Simulation summary

Eu(OH)Br2 [P21/m] by PBEsol => calculated gap of the bands other than 4f, in the Hubbard-I limit 3.6 eV